Relaxed structures from a DFT study of H at the coincidence interface of Cu(111) with Mo(110)

They can include metastable forms and reference structures, such as a clean host or a free molecule. Learned potentials proposed many of the starting structures, and made any amorphous part.

A periodic cell (Cu120HMo64), relaxed in r2SCAN with the first 36 atoms held:
185
Lattice="0 8.7579 0 -12.641 0 0 0 0.8356 21.565" pbc="T T T"
Mo -6.315 2.21 18.606
Mo -3.156 2.21 18.606
Mo -12.635 2.297 18.583
Mo -9.477 2.297 18.583
Mo -7.895 4.444 18.608
Mo -4.735 4.381 18.596
Mo -1.576 4.444 18.608
Mo -11.056 4.502 18.569
Mo -6.315 6.589 18.606
Mo -3.156 6.589 18.606
Mo -12.635 6.676 18.583
Mo -9.477 6.676 18.583
Mo -7.895 8.823 18.608
Mo -4.735 8.76 18.596
Mo -1.576 8.823 18.608
Mo -11.056 8.881 18.569
Cu -12.337 0.943 20.82
Cu -9.775 0.943 20.82
Cu -4.735 1.408 20.832
Cu -11.056 3.079 20.787
Cu -12.337 5.322 20.82
Cu -9.775 5.322 20.82
Cu -4.735 5.787 20.832
Cu -11.056 7.458 20.787
Cu -7.267 1.236 20.907
Cu -2.204 1.236 20.907
Cu -8.517 3.266 20.888
Cu -0.954 3.266 20.888
Cu -6.01 3.55 20.863
Cu -3.46 3.55 20.863
Cu -7.267 5.615 20.907
Cu -2.204 5.615 20.907
Cu -8.517 7.645 20.888
Cu -0.954 7.645 20.888
Cu -6.01 7.929 20.863
Cu -3.46 7.929 20.863
Cu -12.324 1.742 1.343
Cu -9.784 1.742 1.344
Cu -11.054 3.917 1.326
Cu -12.325 6.122 1.342
Cu -9.783 6.122 1.344
Cu -11.054 8.295 1.326
Cu -7.237 1.845 1.402
Cu -2.231 1.845 1.401
Cu -4.734 1.896 1.39
Cu -8.508 3.978 1.376
Cu -0.959 3.978 1.374
Cu -5.981 4.072 1.4
Cu -3.488 4.072 1.4
Cu -7.236 6.224 1.4
Cu -2.232 6.224 1.4
Cu -4.734 6.275 1.39
Cu -8.508 8.357 1.376
Cu -0.959 8.357 1.375
Cu -5.981 8.452 1.4
Cu -3.488 8.451 1.399
Cu -11.053 1.053 3.397
Cu -8.521 1.082 3.428
Cu -0.944 1.081 3.429
Cu -12.318 3.251 3.403
Cu -9.788 3.251 3.403
Cu -11.053 5.434 3.394
Cu -8.519 5.462 3.426
Cu -0.946 5.46 3.426
Cu -12.318 7.63 3.405
Cu -9.788 7.631 3.404
Cu -5.989 1.121 3.471
Cu -3.474 1.121 3.472
Cu -7.253 3.295 3.457
Cu -4.732 3.314 3.475
Cu -2.211 3.294 3.457
Cu -5.988 5.499 3.472
Cu -3.475 5.499 3.473
Cu -7.252 7.675 3.454
Cu -4.732 7.693 3.474
Cu -2.213 7.674 3.456
Cu -12.304 0.336 5.473
Cu -9.791 0.335 5.474
Cu -7.26 0.375 5.514
Cu -4.726 0.403 5.542
Cu -2.193 0.377 5.514
Cu -11.048 2.519 5.465
Cu -8.529 2.54 5.488
Cu -0.925 2.542 5.487
Cu -5.992 2.584 5.537
Cu -3.46 2.585 5.537
Cu -12.305 4.715 5.465
Cu -9.79 4.715 5.465
Cu -7.261 4.753 5.515
Cu -4.726 4.781 5.545
Cu -2.192 4.755 5.515
Cu -11.048 6.9 5.465
Cu -8.526 6.92 5.485
Cu -0.927 6.921 5.484
Cu -5.991 6.963 5.535
Cu -3.462 6.965 5.535
Cu -12.291 1.76 7.548
Cu -9.799 1.759 7.547
Cu -11.045 3.938 7.542
Cu -8.541 3.991 7.543
Cu -0.908 3.992 7.544
Cu -12.297 6.144 7.536
Cu -9.792 6.144 7.535
Cu -8.539 8.368 7.542
Cu -0.911 8.37 7.544
Cu -7.27 1.857 7.567
Cu -4.725 1.92 7.611
Cu -2.179 1.857 7.569
Cu -5.995 4.092 7.597
Cu -3.456 4.092 7.598
Cu -7.267 6.237 7.565
Cu -2.183 6.237 7.567
Cu -4.725 6.298 7.611
Cu -11.045 8.316 7.557
Cu -5.994 8.473 7.594
Cu -3.457 8.473 7.595
Cu -8.499 1.047 9.608
Cu -0.948 1.046 9.611
Cu -12.353 3.114 9.629
Cu -9.736 3.114 9.628
Cu -7.248 3.399 9.624
Cu -2.198 3.398 9.624
Cu -11.045 5.327 9.621
Cu -8.5 5.436 9.602
Cu -0.947 5.435 9.606
Cu -12.334 7.508 9.649
Cu -9.755 7.509 9.647
Cu -7.247 7.775 9.62
Cu -2.199 7.774 9.62
Cu -11.044 0.883 9.681
Cu -5.995 1.339 9.684
Cu -3.45 1.339 9.684
Cu -4.722 3.581 9.721
Cu -5.994 5.717 9.684
Cu -3.451 5.717 9.684
Cu -4.722 7.96 9.716
H -11.043 3.853 10.834
Mo -7.883 2.235 11.907
Mo -4.724 2.183 11.945
Mo -1.563 2.238 11.91
Mo -11.043 2.257 11.945
Mo -6.307 4.39 11.929
Mo -3.137 4.394 11.93
Mo -12.634 4.478 11.921
Mo -9.449 4.478 11.92
Mo -7.879 6.62 11.902
Mo -4.723 6.566 11.945
Mo -1.567 6.623 11.905
Mo -11.043 6.694 11.918
Mo -12.625 8.846 11.907
Mo -9.46 8.844 11.905
Mo -6.301 8.768 11.929
Mo -3.147 8.771 11.929
Mo -6.309 2.222 14.143
Mo -3.148 2.222 14.143
Mo -12.632 2.263 14.135
Mo -9.466 2.262 14.136
Mo -7.889 4.434 14.134
Mo -4.729 4.401 14.147
Mo -1.568 4.435 14.134
Mo -11.049 4.467 14.137
Mo -12.63 6.647 14.131
Mo -9.468 6.647 14.132
Mo -6.31 6.601 14.144
Mo -3.147 6.601 14.145
Mo -11.049 8.84 14.138
Mo -7.888 8.811 14.136
Mo -4.728 8.781 14.15
Mo -1.569 8.812 14.137
Mo -7.889 2.249 16.38
Mo -4.73 2.216 16.386
Mo -11.05 2.282 16.367
Mo -1.571 2.25 16.381
Mo -6.31 4.415 16.385
Mo -3.149 4.416 16.386
Mo -12.632 4.463 16.371
Mo -9.467 4.462 16.371
Mo -7.89 6.628 16.38
Mo -4.73 6.595 16.386
Mo -1.569 6.629 16.381
Mo -11.05 6.661 16.367
Mo -12.632 8.841 16.373
Mo -9.468 8.84 16.373
Mo -6.31 8.794 16.385
Mo -3.149 8.794 16.386

A periodic cell (Cu120HMo64), relaxed in r2SCAN with the first 36 atoms held:
185
Lattice="0 8.7579 0 -12.641 0 0 0 0.8356 21.565" pbc="T T T"
Mo -6.315 2.21 18.606
Mo -3.156 2.21 18.606
Mo -12.635 2.297 18.583
Mo -9.477 2.297 18.583
Mo -7.895 4.444 18.608
Mo -4.735 4.381 18.596
Mo -1.576 4.444 18.608
Mo -11.056 4.502 18.569
Mo -6.315 6.589 18.606
Mo -3.156 6.589 18.606
Mo -12.635 6.676 18.583
Mo -9.477 6.676 18.583
Mo -7.895 8.823 18.608
Mo -4.735 8.76 18.596
Mo -1.576 8.823 18.608
Mo -11.056 8.881 18.569
Cu -12.337 0.943 20.82
Cu -9.775 0.943 20.82
Cu -4.735 1.408 20.832
Cu -11.056 3.079 20.787
Cu -12.337 5.322 20.82
Cu -9.775 5.322 20.82
Cu -4.735 5.787 20.832
Cu -11.056 7.458 20.787
Cu -7.267 1.236 20.907
Cu -2.204 1.236 20.907
Cu -8.517 3.266 20.888
Cu -0.954 3.266 20.888
Cu -6.01 3.55 20.863
Cu -3.46 3.55 20.863
Cu -7.267 5.615 20.907
Cu -2.204 5.615 20.907
Cu -8.517 7.645 20.888
Cu -0.954 7.645 20.888
Cu -6.01 7.929 20.863
Cu -3.46 7.929 20.863
Cu -12.326 1.742 1.342
Cu -9.786 1.743 1.345
Cu -11.056 3.917 1.326
Cu -12.326 6.12 1.342
Cu -9.786 6.122 1.345
Cu -11.056 8.296 1.327
Cu -7.24 1.844 1.403
Cu -2.234 1.843 1.399
Cu -4.738 1.895 1.389
Cu -8.511 3.978 1.376
Cu -0.962 3.977 1.373
Cu -5.984 4.072 1.4
Cu -3.492 4.071 1.398
Cu -7.24 6.224 1.402
Cu -2.234 6.222 1.4
Cu -4.738 6.274 1.389
Cu -8.511 8.357 1.377
Cu -0.961 8.355 1.373
Cu -5.984 8.451 1.401
Cu -3.491 8.45 1.399
Cu -11.058 1.053 3.396
Cu -8.526 1.082 3.43
Cu -0.949 1.079 3.425
Cu -12.322 3.25 3.401
Cu -9.793 3.252 3.405
Cu -11.058 5.433 3.398
Cu -8.525 5.462 3.428
Cu -0.949 5.458 3.427
Cu -12.322 7.628 3.404
Cu -9.794 7.631 3.406
Cu -5.994 1.119 3.472
Cu -3.48 1.118 3.47
Cu -7.257 3.295 3.457
Cu -4.738 3.313 3.474
Cu -2.218 3.293 3.452
Cu -5.994 5.499 3.471
Cu -3.48 5.498 3.47
Cu -7.258 7.674 3.457
Cu -4.737 7.692 3.474
Cu -2.216 7.671 3.455
Cu -12.312 0.333 5.467
Cu -9.8 0.335 5.475
Cu -7.268 0.375 5.516
Cu -4.733 0.4 5.543
Cu -2.2 0.373 5.509
Cu -11.055 2.52 5.465
Cu -8.536 2.541 5.49
Cu -0.933 2.539 5.478
Cu -6 2.583 5.537
Cu -3.469 2.582 5.533
Cu -12.311 4.713 5.469
Cu -9.797 4.716 5.471
Cu -7.268 4.754 5.515
Cu -4.735 4.78 5.541
Cu -2.201 4.751 5.509
Cu -11.056 6.899 5.471
Cu -8.536 6.92 5.489
Cu -0.932 6.916 5.485
Cu -5.999 6.963 5.536
Cu -3.468 6.961 5.534
Cu -12.302 1.759 7.537
Cu -9.807 1.763 7.546
Cu -11.05 3.94 7.547
Cu -8.549 3.992 7.545
Cu -0.922 3.986 7.535
Cu -12.302 6.136 7.549
Cu -9.806 6.143 7.547
Cu -8.551 8.37 7.546
Cu -0.917 8.358 7.539
Cu -7.28 1.858 7.569
Cu -4.737 1.916 7.61
Cu -2.194 1.855 7.557
Cu -6.006 4.092 7.595
Cu -3.469 4.089 7.591
Cu -7.278 6.239 7.566
Cu -2.19 6.227 7.563
Cu -4.736 6.296 7.609
Cu -11.057 8.314 7.559
Cu -6.004 8.473 7.596
Cu -3.464 8.467 7.594
Cu -0.99 1.029 9.563
Cu -8.509 1.06 9.608
Cu -9.773 3.128 9.647
Cu -12.33 3.162 9.61
Cu -7.264 3.404 9.625
Cu -2.212 3.39 9.614
Cu -8.51 5.439 9.604
Cu -0.959 5.422 9.608
Cu -7.262 7.783 9.622
Cu -2.211 7.752 9.617
Cu -11.026 0.878 9.667
Cu -6.007 1.343 9.691
Cu -3.467 1.331 9.681
Cu -4.736 3.576 9.714
Cu -11.043 5.273 9.679
Cu -6.007 5.721 9.687
Cu -3.465 5.705 9.678
Cu -12.334 7.491 9.655
Cu -9.769 7.502 9.654
Cu -4.734 7.956 9.714
H -12.592 1.684 10.884
Mo -7.884 2.238 11.905
Mo -4.715 2.188 11.944
Mo -11.016 2.307 11.934
Mo -1.576 2.252 11.919
Mo -6.3 4.389 11.93
Mo -3.146 4.395 11.925
Mo -12.614 4.492 11.913
Mo -9.452 4.471 11.905
Mo -7.877 6.615 11.905
Mo -4.723 6.567 11.943
Mo -1.56 6.618 11.903
Mo -11.036 6.672 11.915
Mo -12.623 8.815 11.934
Mo -9.457 8.844 11.912
Mo -6.299 8.764 11.93
Mo -3.14 8.768 11.928
Mo -6.307 2.221 14.143
Mo -3.144 2.224 14.144
Mo -12.628 2.269 14.139
Mo -9.464 2.269 14.132
Mo -7.885 4.434 14.136
Mo -4.725 4.403 14.149
Mo -1.566 4.436 14.137
Mo -11.046 4.469 14.132
Mo -12.628 6.643 14.138
Mo -9.465 6.645 14.132
Mo -6.306 6.6 14.145
Mo -3.145 6.6 14.145
Mo -11.045 8.842 14.134
Mo -7.885 8.812 14.134
Mo -4.726 8.781 14.148
Mo -1.567 8.809 14.139
Mo -7.887 2.249 16.38
Mo -4.728 2.216 16.386
Mo -11.047 2.283 16.366
Mo -1.569 2.25 16.381
Mo -6.309 4.415 16.385
Mo -3.147 4.416 16.386
Mo -12.63 4.463 16.372
Mo -9.467 4.462 16.371
Mo -7.888 6.628 16.38
Mo -4.728 6.594 16.386
Mo -1.568 6.629 16.383
Mo -11.048 6.662 16.368
Mo -12.63 8.842 16.371
Mo -9.467 8.841 16.371
Mo -6.309 8.794 16.385
Mo -3.148 8.794 16.387

A periodic cell (Cu120HMo64), relaxed in r2SCAN with the first 36 atoms held:
185
Lattice="0 8.7579 0 -12.641 0 0 0 0.8356 21.565" pbc="T T T"
Mo -6.315 2.21 18.606
Mo -3.156 2.21 18.606
Mo -12.635 2.297 18.583
Mo -9.477 2.297 18.583
Mo -7.895 4.444 18.608
Mo -4.735 4.381 18.596
Mo -1.576 4.444 18.608
Mo -11.056 4.502 18.569
Mo -6.315 6.589 18.606
Mo -3.156 6.589 18.606
Mo -12.635 6.676 18.583
Mo -9.477 6.676 18.583
Mo -7.895 8.823 18.608
Mo -4.735 8.76 18.596
Mo -1.576 8.823 18.608
Mo -11.056 8.881 18.569
Cu -12.337 0.943 20.82
Cu -9.775 0.943 20.82
Cu -4.735 1.408 20.832
Cu -11.056 3.079 20.787
Cu -12.337 5.322 20.82
Cu -9.775 5.322 20.82
Cu -4.735 5.787 20.832
Cu -11.056 7.458 20.787
Cu -7.267 1.236 20.907
Cu -2.204 1.236 20.907
Cu -8.517 3.266 20.888
Cu -0.954 3.266 20.888
Cu -6.01 3.55 20.863
Cu -3.46 3.55 20.863
Cu -7.267 5.615 20.907
Cu -2.204 5.615 20.907
Cu -8.517 7.645 20.888
Cu -0.954 7.645 20.888
Cu -6.01 7.929 20.863
Cu -3.46 7.929 20.863
Cu -12.325 1.743 1.344
Cu -9.784 1.743 1.346
Cu -11.055 3.918 1.328
Cu -12.324 6.122 1.344
Cu -9.785 6.122 1.345
Cu -11.055 8.297 1.328
Cu -7.238 1.844 1.4
Cu -2.231 1.844 1.4
Cu -4.735 1.895 1.388
Cu -8.509 3.978 1.377
Cu -0.959 3.978 1.375
Cu -5.982 4.072 1.399
Cu -3.488 4.071 1.399
Cu -7.238 6.223 1.401
Cu -2.232 6.222 1.401
Cu -4.735 6.273 1.388
Cu -8.509 8.357 1.376
Cu -3.488 8.45 1.398
Cu -0.959 8.357 1.375
Cu -5.982 8.45 1.398
Cu -11.054 1.056 3.399
Cu -8.522 1.082 3.428
Cu -0.945 1.08 3.429
Cu -12.318 3.252 3.407
Cu -9.79 3.253 3.406
Cu -11.054 5.435 3.399
Cu -8.522 5.461 3.428
Cu -0.945 5.459 3.429
Cu -12.318 7.63 3.406
Cu -9.79 7.631 3.406
Cu -5.99 1.118 3.467
Cu -3.475 1.118 3.468
Cu -7.254 3.293 3.454
Cu -4.733 3.311 3.471
Cu -2.212 3.293 3.455
Cu -5.99 5.497 3.47
Cu -3.476 5.497 3.471
Cu -7.254 7.672 3.454
Cu -4.733 7.689 3.471
Cu -2.213 7.671 3.455
Cu -12.305 0.337 5.474
Cu -9.794 0.337 5.474
Cu -7.263 0.372 5.512
Cu -4.728 0.398 5.535
Cu -2.193 0.373 5.511
Cu -11.05 2.522 5.472
Cu -8.532 2.54 5.487
Cu -0.925 2.541 5.486
Cu -5.994 2.579 5.532
Cu -3.462 2.58 5.531
Cu -12.305 4.717 5.474
Cu -9.794 4.716 5.474
Cu -7.263 4.75 5.513
Cu -4.728 4.774 5.54
Cu -2.193 4.751 5.512
Cu -11.05 6.902 5.472
Cu -8.531 6.919 5.488
Cu -0.927 6.92 5.487
Cu -5.994 6.959 5.534
Cu -3.462 6.96 5.534
Cu -9.802 1.762 7.549
Cu -8.547 3.99 7.543
Cu -0.907 3.99 7.545
Cu -9.801 6.142 7.549
Cu -8.546 8.368 7.543
Cu -0.908 8.367 7.545
Cu -12.293 1.762 7.551
Cu -7.278 1.857 7.559
Cu -4.727 1.913 7.603
Cu -2.176 1.856 7.561
Cu -11.048 3.94 7.56
Cu -5.999 4.085 7.591
Cu -3.455 4.085 7.593
Cu -12.293 6.142 7.551
Cu -7.275 6.232 7.563
Cu -2.179 6.23 7.565
Cu -4.727 6.283 7.601
Cu -11.047 8.319 7.561
Cu -6 8.469 7.586
Cu -3.455 8.468 7.587
Cu -0.94 1.049 9.611
Cu -8.514 1.054 9.607
Cu -7.262 3.404 9.621
Cu -2.19 3.399 9.621
Cu -8.513 5.436 9.605
Cu -0.941 5.43 9.609
Cu -7.26 7.775 9.618
Cu -2.193 7.77 9.618
Cu -11.047 0.885 9.689
Cu -6.028 1.342 9.657
Cu -3.423 1.34 9.655
Cu -12.325 3.12 9.656
Cu -9.769 3.124 9.651
Cu -4.725 3.576 9.71
Cu -11.047 5.266 9.685
Cu -6.007 5.707 9.679
Cu -3.444 5.704 9.677
Cu -12.326 7.5 9.656
Cu -9.769 7.503 9.652
Cu -4.726 7.89 9.659
H -4.721 0.624 10.868
Mo -7.884 2.239 11.907
Mo -1.557 2.244 11.909
Mo -11.041 2.298 11.92
Mo -6.307 4.39 11.924
Mo -3.138 4.393 11.925
Mo -12.617 4.47 11.91
Mo -9.466 4.466 11.908
Mo -4.722 6.545 11.945
Mo -7.889 6.612 11.903
Mo -1.554 6.617 11.905
Mo -11.041 6.673 11.92
Mo -12.625 8.848 11.911
Mo -9.457 8.844 11.909
Mo -6.317 8.755 11.94
Mo -3.127 8.759 11.94
Mo -4.722 2.226 11.97
Mo -6.31 2.225 14.149
Mo -3.145 2.226 14.149
Mo -12.629 2.267 14.129
Mo -9.466 2.266 14.129
Mo -7.888 4.434 14.137
Mo -1.567 4.435 14.136
Mo -11.048 4.466 14.131
Mo -12.629 6.645 14.131
Mo -9.467 6.644 14.131
Mo -6.309 6.598 14.146
Mo -3.147 6.598 14.146
Mo -11.048 8.845 14.128
Mo -7.887 8.81 14.134
Mo -1.568 8.811 14.135
Mo -4.727 4.406 14.158
Mo -4.728 8.779 14.157
Mo -7.889 2.249 16.38
Mo -4.729 2.216 16.387
Mo -11.049 2.283 16.366
Mo -1.568 2.251 16.381
Mo -6.31 4.416 16.387
Mo -3.148 4.417 16.388
Mo -12.631 4.463 16.37
Mo -9.468 4.462 16.371
Mo -7.889 6.629 16.38
Mo -4.729 6.596 16.388
Mo -1.569 6.63 16.381
Mo -11.05 6.662 16.366
Mo -12.63 8.843 16.371
Mo -9.469 8.841 16.371
Mo -6.311 8.794 16.385
Mo -3.147 8.795 16.387

A periodic cell (Cu120HMo64), relaxed in r2SCAN with the first 36 atoms held:
185
Lattice="0 8.7579 0 -12.641 0 0 0 0.8356 21.565" pbc="T T T"
Mo -6.315 2.21 18.606
Mo -3.156 2.21 18.606
Mo -12.635 2.297 18.583
Mo -9.477 2.297 18.583
Mo -7.895 4.444 18.608
Mo -4.735 4.381 18.596
Mo -1.576 4.444 18.608
Mo -11.056 4.502 18.569
Mo -6.315 6.589 18.606
Mo -3.156 6.589 18.606
Mo -12.635 6.676 18.583
Mo -9.477 6.676 18.583
Mo -7.895 8.823 18.608
Mo -4.735 8.76 18.596
Mo -1.576 8.823 18.608
Mo -11.056 8.881 18.569
Cu -12.337 0.943 20.82
Cu -9.775 0.943 20.82
Cu -4.735 1.408 20.832
Cu -11.056 3.079 20.787
Cu -12.337 5.322 20.82
Cu -9.775 5.322 20.82
Cu -4.735 5.787 20.832
Cu -11.056 7.458 20.787
Cu -7.267 1.236 20.907
Cu -2.204 1.236 20.907
Cu -8.517 3.266 20.888
Cu -0.954 3.266 20.888
Cu -6.01 3.55 20.863
Cu -3.46 3.55 20.863
Cu -7.267 5.615 20.907
Cu -2.204 5.615 20.907
Cu -8.517 7.645 20.888
Cu -0.954 7.645 20.888
Cu -6.01 7.929 20.863
Cu -3.46 7.929 20.863
Cu -12.326 1.741 1.343
Cu -9.786 1.743 1.346
Cu -11.056 3.917 1.327
Cu -12.326 6.12 1.342
Cu -9.787 6.121 1.345
Cu -11.056 8.296 1.328
Cu -7.24 1.843 1.403
Cu -2.233 1.841 1.398
Cu -4.738 1.893 1.388
Cu -8.512 3.977 1.377
Cu -0.961 3.976 1.373
Cu -5.984 4.071 1.399
Cu -3.491 4.07 1.397
Cu -7.24 6.223 1.401
Cu -2.234 6.221 1.398
Cu -4.738 6.273 1.387
Cu -8.511 8.357 1.377
Cu -5.984 8.449 1.4
Cu -3.491 8.448 1.398
Cu -0.961 8.354 1.373
Cu -11.057 1.053 3.399
Cu -8.526 1.081 3.43
Cu -0.948 1.075 3.425
Cu -12.321 3.248 3.404
Cu -9.793 3.251 3.408
Cu -2.216 3.289 3.45
Cu -11.057 5.432 3.399
Cu -8.525 5.46 3.428
Cu -0.948 5.456 3.424
Cu -12.322 7.627 3.406
Cu -9.793 7.63 3.405
Cu -5.993 1.117 3.47
Cu -3.479 1.114 3.467
Cu -7.258 3.292 3.456
Cu -4.737 3.309 3.47
Cu -5.995 5.496 3.469
Cu -3.481 5.495 3.465
Cu -7.258 7.672 3.455
Cu -4.736 7.688 3.473
Cu -2.216 7.667 3.453
Cu -12.31 0.331 5.474
Cu -9.798 0.334 5.476
Cu -7.267 0.373 5.515
Cu -4.732 0.395 5.54
Cu -2.198 0.365 5.507
Cu -11.055 2.518 5.472
Cu -8.536 2.539 5.491
Cu -0.931 2.534 5.479
Cu -5.999 2.579 5.534
Cu -3.468 2.576 5.525
Cu -12.31 4.71 5.47
Cu -9.798 4.713 5.475
Cu -2.199 4.747 5.501
Cu -7.269 4.75 5.514
Cu -4.737 4.776 5.534
Cu -11.053 6.898 5.47
Cu -8.536 6.918 5.489
Cu -0.931 6.912 5.484
Cu -6.001 6.959 5.533
Cu -3.467 6.953 5.531
Cu -12.303 1.754 7.55
Cu -2.188 1.834 7.549
Cu -8.55 3.989 7.547
Cu -0.914 3.98 7.533
Cu -12.297 6.136 7.543
Cu -9.806 6.139 7.55
Cu -8.549 8.368 7.545
Cu -0.915 8.355 7.543
Cu -9.808 1.76 7.551
Cu -7.279 1.856 7.568
Cu -4.734 1.91 7.604
Cu -11.051 3.935 7.558
Cu -6.008 4.088 7.591
Cu -3.475 4.088 7.57
Cu -7.281 6.234 7.567
Cu -2.188 6.22 7.561
Cu -4.74 6.291 7.603
Cu -11.053 8.314 7.562
Cu -6.005 8.468 7.593
Cu -3.464 8.454 7.589
Cu -2.246 3.346 9.531
Cu -0.953 1.034 9.606
Cu -8.512 1.056 9.605
Cu -12.31 3.107 9.646
Cu -7.261 3.402 9.627
Cu -8.514 5.436 9.608
Cu -0.947 5.432 9.59
Cu -9.768 7.505 9.649
Cu -7.261 7.78 9.624
Cu -2.204 7.754 9.614
Cu -11.05 0.882 9.689
Cu -6.007 1.336 9.683
Cu -3.469 1.3 9.67
Cu -9.765 3.124 9.654
Cu -4.739 3.568 9.708
Cu -11.05 5.264 9.681
Cu -6.008 5.714 9.682
Cu -3.466 5.704 9.671
Cu -12.327 7.494 9.657
Cu -4.736 7.944 9.709
H -1.532 3.887 11.004
Mo -7.875 2.231 11.906
Mo -4.717 2.184 11.942
Mo -1.561 2.211 11.923
Mo -11.031 2.295 11.923
Mo -6.29 4.388 11.93
Mo -3.165 4.407 11.943
Mo -12.571 4.489 11.935
Mo -9.456 4.468 11.908
Mo -7.877 6.616 11.907
Mo -4.724 6.567 11.939
Mo -1.546 6.646 11.912
Mo -11.022 6.682 11.917
Mo -12.611 8.85 11.907
Mo -9.452 8.846 11.908
Mo -6.298 8.769 11.929
Mo -3.137 8.768 11.922
Mo -6.304 2.221 14.143
Mo -3.142 2.218 14.145
Mo -12.624 2.265 14.134
Mo -9.462 2.267 14.131
Mo -7.882 4.433 14.134
Mo -4.723 4.404 14.15
Mo -1.563 4.437 14.146
Mo -11.041 4.47 14.133
Mo -9.46 6.647 14.132
Mo -6.304 6.601 14.144
Mo -3.142 6.604 14.147
Mo -12.624 6.653 14.135
Mo -11.043 8.846 14.131
Mo -7.882 8.812 14.137
Mo -4.722 8.78 14.149
Mo -1.563 8.811 14.141
Mo -7.886 2.25 16.38
Mo -4.727 2.215 16.387
Mo -11.046 2.283 16.367
Mo -1.566 2.25 16.381
Mo -6.307 4.415 16.386
Mo -3.146 4.416 16.387
Mo -12.627 4.464 16.372
Mo -9.464 4.463 16.372
Mo -7.886 6.629 16.38
Mo -4.726 6.595 16.386
Mo -1.566 6.63 16.382
Mo -11.047 6.663 16.367
Mo -12.628 8.843 16.373
Mo -9.465 8.842 16.371
Mo -6.307 8.793 16.384
Mo -3.145 8.795 16.388
